First-principles data

Within r²SCAN, the LaMn₂Ni₃ (112̄1) surface (space group P6/mmm) is found to have a γ_surf of 1.58 J/m^2.
double perovskite Sr₂LaBiO₆ was studied in r2SCAN+rVV10, where its B0 equals 121 GPa.
Within perturbation theory (r2SCAN), Cu₂InAlSe₂S₂ (space group C2) is found to have an ε_inf specified in the AMSET settings of 7.7.
Within r2SCAN+rVV10, the Ag₃Pb₂Cl₇ (311̄) surface (space group Cm) is found to have a γ_surf of 0.34 J/m^2.
chalcopyrite BeSnP₂ was studied in r²SCAN, where its lattice thermal conductivity along the a axis at 300 K from the Boltzmann transport equation with r2SCAN equals 36.96 W/(m·K), its BTE-calculated b-direction phonon thermal conductivity κph at 300 K in r2SCAN equals 36.96 W/(m·K), its lattice thermal conductivity κL in the c direction at 300 K from the phonon BTE with the r2SCAN functional equals 33.02 W/(m·K), its phonon mean free path at 50% cumulative lattice thermal conductivity at 300 K (BTE, r2SCAN) equals 431.6 nm, its lattice contribution to the thermal conductivity at 300 K (directional average, single isotope per element, r2SCAN + BTE) equals 42.16 W/(m·K) and its four-phonon (4ph) share of scattering among the phonons responsible for heat transport at 300 K from the Peierls–Boltzmann equation in r2SCAN equals 6.7 %.
AgZn₂InSe₄ (space group I4̄2m) was studied in r²SCAN, where its mass density equals 5.50 g/cm3, its energy relative to the most stable decomposition products equals 16 meV atom⁻¹ and its cohesive energy Ec equals 2.97 eV atom⁻¹.
Within r²SCAN, Ag₂HgGeS₄ (space group Pna2₁) is found to have an E_form of -0.30 eV atom⁻¹.
CaSeO₃ (calcium selenite) (space group P2₁/c) (temperature: 300, mass of: Se, mass: 179.7) was studied in Boltzmann equation in r2SCAN, with Se's mass set to 179.7, where its orientation-averaged phonon thermal conductivity at 300 K from the Boltzmann transport equation using r²SCAN and a modified mass for one element equals 2.74 W/(m·K), its r2SCAN Boltzmann-transport lattice thermal conductivity κl along the best-conducting direction at 300 K after mass substitution on one element equals 3.19 W/(m·K), its lattice thermal conductivity along the least conductive direction at 300 K (BTE, r2SCAN, one element's atomic mass modified) equals 1.97 W/(m·K), its lattice thermal conductivity anisotropy κ_max/κ_min at 300 K with one element's mass changed (BTE, r2SCAN) equals 1.62, its direction-averaged κL at 300 K without isotope scattering (r2SCAN phonon BTE, modified atomic mass for one element) equals 2.77 W/(m·K) and its mean fractional linewidth ⟨Γ/ω⟩ at T = 300 K from the phonon BTE (r2SCAN, one element assigned a different mass) equals 3.02 %.
Within r²SCAN, MgCd₃S₄ (space group I4̄2m) is found to have a mass density of 4.12 g/cm3, an energy relative to the most stable decomposition products of 10 meV atom⁻¹ and a cohesive energy Ec of 3.11 eV atom⁻¹.
Within Boltzmann equation in r2SCAN, chalcopyrite magnesium silicon arsenide is found to have a coherence fraction κC/(κP + κC) at 300 K from r2SCAN BTE calculations of 0.60 %, a r2SCAN anisotropy ratio (max/min) of the lattice thermal conductivity κL at 300 K of 1.02, a lowest directional κL at 300 K (r2SCAN) of 21.08 W/(m·K), a r2SCAN average phonon linewidth-to-frequency ratio at 300 K of 0.5 % and a BTE-calculated mean phonon thermal conductivity κph at 300 K using the r²SCAN functional of 21.22 W/(m·K).
Within r²SCAN, U₃P₂S (space group P3̄m1) is found to have an E_form of -1.50 eV atom⁻¹.
Within PBEsol, YZr (space group Pbcm) is found to have an E_form of 0.04 eV atom⁻¹.
Within DD-r2SCANH with spin-orbit coupling, HfZr₂Se₆ (space group P3̄m1) is found to have an offset of the lowest direct gap above the band gap computed with DD-r²SCANH of 0.75 eV.
Ca5GeSi2 (space group I4/mcm) (wavelength: 555, thickness: 200) was studied in PBEsol, where its minimum plasma frequency over polarization directions equals 0.84 eV, its middle principal plasma frequency normalised by the highest equals 1, its 555 nm reflectivity equals 58 %, its plasmonic FOM (−Re ε/Im ε) at 555 nm equals 0.14, its CIE L* equals 80 and its a* equals -1.
MgHgTe₂ (space group R3m) was studied in Boltzmann equation in r2SCAN+rVV10, where its coherence fraction κC/(κP + κC) at 300 K from r2SCAN BTE calculations equals 5.48 %, its ratio of maximum to minimum directional lattice thermal conductivity at 300 K from the Boltzmann transport equation with the r2SCAN functional equals 1.57, its smallest principal value of the lattice thermal conductivity tensor at 300 K from the Boltzmann transport equation with r²SCAN equals 1.13 W/(m·K), its ⟨Γ/ω⟩ (phonon BTE, r2SCAN, 300 K) equals 5.80 % and its BTE-calculated mean phonon thermal conductivity κph at 300 K using the r²SCAN functional equals 1.56 W/(m·K).
Within r2SCAN+U, Zn3CoFe8O16 (space group Cm) is found to have a maximum local moment m_max of 4.00 Bohr magnetons, a magnetic polarization J of 0.00 T and a lowest energy among non-FM spin configurations, referenced to FM of -76 meV per magnetic atom.
Within Boltzmann equation in the hybrid HSE06, CsNiAsO₄ (space group R3̄) is found to have a wave-like tunneling fraction of κL at 300 K from the Boltzmann transport equation with HSE06 of 6.28 % and a mean ratio of phonon linewidth to phonon frequency at 300 K from the Boltzmann equation with HSE06 force constants of 1.98 %.
Within HSE06, gamma-indium monoselenide (space group R3m) is found to have a theoretical direct band gap of 1.15 eV. Experiment gives it a smallest direct gap of 1.35 eV (rhombohedral).
Within r²SCAN, the Ti₅ON₄ (105) surface (space group Immm) is found to have a γ_surf of 1.38 J/m^2.
Li₂SbF₅ (space group Cm) (carriers: electrons) was studied in HSE06, where its minimum direct CB1–CB2 splitting near the conduction band bottom (HSE06, SOC neglected, up to 5 eV) equals 0.61 eV.
The (111) surface of Cs3MoF6 (space group Fm-3m) was studied in r2SCAN+U, where its valence band maximum below the vacuum level equals 3.02 eV.
Within AMSET without the carriers' screening of phonons (r2SCAN's bands fitted to HSE06's, with spin-orbit coupling), Cd2Si2AsP3 (space group C2) is found to have an electron mobility at 300 K (AMSET) of 305 cm² V⁻¹ s⁻¹, an n-type PF_max at 300 K calculated with AMSET of 7.3 μW/(cm K²), an AMSET thermopower at n = 10¹⁹ cm⁻³ and T = 300 K of -178 uV/K, a peak dimensionless figure of merit for electron carriers at 300 K with an assumed phonon thermal conductivity κph of 0.18, a second-best-axis μn at 300 K computed with AMSET of 366 cm² V⁻¹ s⁻¹ and an electron POP scattering rate at 300 K (undoped crystal) of 15.3 per ps.
Within r2SCANh, ZrSi₂O₆ (space group C2/c) is found to have a mean atomic volume of 13.2 Å³ per atom.
Within r2SCAN+rVV10, a (0001)-oriented surface of MgAl₂S₄ (magnesium thioaluminate) (space group R3̄m) is found to have a valence band maximum below the vacuum level of 5.60 eV.
MgAl₂Ge₂ (space group P3̄m1) was studied in r2SCAN, with independent particles, where its extinction coefficient k of the film at 193 nm equals 2.56, its real part of the film's complex refractive index at 193 nm equals 0.61 and its thickness needed to block 193 nm light to OD 3 equals 45 nm.
Within r2SCAN+rVV10, CuGaCl₄ (space group P4̄2c) is found to have a maximum acousto-optic figure of merit M2 for longitudinal waves of 38.54 10⁻¹⁵ s³/kg, a maximum n⁷p²/(ρv) for Brillouin scattering of 526 10⁻⁹ m² s/kg, a pressure dependence of the mean index of refraction d⟨n⟩/dP of 37.33 10⁻³ per GPa and a maximum stress-optic coefficient of 37.16 per TPa.
rock-salt yttrium monosulfide was studied in r2SCAN+rVV10, from the Fermi surface, where its mean intraband plasma frequency equals 6.99 eV.
NdPdBi₂ (space group P4/nmm) was studied in r2SCAN+rVV10, where its mass density equals 10.65 g/cm3, its energy relative to the most stable decomposition products equals 27 meV atom⁻¹ and its density of states at the Fermi level equals 0.58 per eV per atom.
BaZnO₂ (barium zincate) (space group P3₁21) was studied in HSEsol (remark: without LO-TO splitting), where its top zone-centre optical mode equals 652 cm^-1.
Within r²SCAN, a (112̄0)-oriented surface of ZnAl₂O₄ (zinc aluminate) (space group R3̄) is found to have a γ_surf of 1.36 J/m^2.
Within r²SCAN, LaCoNiAs₂ (space group I4̄m2) is found to have a B0 of 100 GPa.
Ti₂Mo₃ (space group R3̄m) (spin-orbit: if heavy) was studied in linear response in r2SCAN, where its electron-phonon coupling constant equals 0.55.